DFT results

PBE run on SmNi₄Ge in Cmmm finished: formation energy = -0.48 eV/atom
r2SCAN+rVV10 run on KInS₂ in I4̄2d finished: energy above competing phases = 37 meV/atom
DD-r2SCANH with spin-orbit coupling run on K4ZnAs2 in R-3m finished: excess of the least direct gap over the band gap by DD-r2SCANH = 0.00 eV
PBE run on LaAuTe in Pnma finished: magnetic moment = 0.00 μB/atom
HSE06 run on Cd₂GeS₄ in Fd3̄m finished: calculated least direct gap = 0.71 eV
PBE run on Gd₂MoO₄N in C2/m finished: formation energy = -2.57 eV/atom
r2SCAN run on Cs₂MnCrS₄ in C2 finished: density = 3.29 g/cm³, cohesive energy = 3.68 eV/atom
r2SCAN+U run on HeCoF₃ in I4₁/a finished: magnetic moment = 0.00 μB/atom